Simulation summary

formula & symmetry & system & method & remark & result \\
\hline
BaLaV2O5 & P4/mmm & - & PBEsol+U & - & density of states within about 0.2 eV of the Fermi level 0.168 states/eV per atom; spin polarisation near the Fermi level 53.20 %; largest spin moment on one atom 2.038 μB \\
Ta$_3$Au intermetallic & Cmmm & - & r2SCAN & - & density of states within about 0.2 eV of the Fermi level 0.745 states/eV per atom; mean Fermi velocity 4.190 10⁵ m/s; Drude plasma energy (mean over directions) 5.471 eV; resistivity times mean free path, ρλ (mean over directions) 9.404 10⁻¹⁶ Ω m² \\
CaPtSiGe$_2$ & I4mm & biaxial ε$_∥$ = +1.2%, (110) plane & r2SCAN & - & density of states within about 0.2 eV of the Fermi level 0.310 states/eV per atom; energy relative to the unstrained cell 2.246 meV/atom; mean in-plane stress, positive in tension 1.603 GPa \\
PbAgBi & P63mc & - & HSE06 & - & density of states within about 0.2 eV of the Fermi level 0.213 states/eV per atom; shear modulus (Hill average) 14.92 GPa; Young's modulus (Hill average) 40.42 GPa; elastic constant C11 71.19 GPa; elastic constant C12 47.79 GPa; elastic constant C13 36.96 GPa \\
alpha-ThSi2-type LaSi2 & I41/amd & - & HISS & - & density of states within about 0.2 eV of the Fermi level 0.307 states/eV per atom \\
L12-ordered Au$_3$Cu & - & +2% (110) biaxial strain, out-of-plane dimension fixed & r2SCAN & doubtful: the k-mesh, or the interpolation on it, may be too coarse & density of states within about 0.2 eV of the Fermi level 0.324 states/eV per atom; mean Fermi velocity 9.193 10⁵ m/s \\
Hf2SnN & R3m & - & HSE06 & - & density of states within about 0.2 eV of the Fermi level 0.299 states/eV per atom; mean Fermi velocity 7.691 10⁵ m/s \\
CuAl2-type AgIn$_2$ & - & - & r2SCAN+D4+SOC & - & density of states within about 0.2 eV of the Fermi level 0.373 states/eV per atom \\
WTaAl$_2$ intermetallic & Cmmm & with the lattice vectors of TiTaAl$_2$ & MS1 & - & density of states within about 0.2 eV of the Fermi level 0.598 states/eV per atom; mean Fermi velocity 5.436 10⁵ m/s \\
Ca$_2$Au$_4$ZnGaIn$_2$ & C222 & - & r2SCAN & - & density of states within about 0.2 eV of the Fermi level 0.447 states/eV per atom \\
Ge$_7$C & Amm2 & biaxial ε$_∥$ = +1.6%, (001) plane & PBEsol & - & density of states within about 0.2 eV of the Fermi level 0.147 states/eV per atom; energy relative to the unstrained cell 3.856 meV/atom; mean in-plane stress, positive in tension 1.923 GPa \\
zirconium ruthenium iridium silicide ZrRuIrSi$_2$ & I$\bar{4}$m2 & with the lattice vectors of ZrRuCoSi$_2$ & r2SCAN & - & density of states within about 0.2 eV of the Fermi level 0.402 states/eV per atom; Drude plasma energy (mean over directions) 5.218 eV; Drude plasma energy (in the basal plane) 4.504 eV; Drude plasma energy (along c) 6.413 eV; resistivity times mean free path, ρλ (mean over directions) 12.19 10⁻¹⁶ Ω m²; resistivity times mean free path, ρλ (in the basal plane) 15.41 10⁻¹⁶ Ω m² \\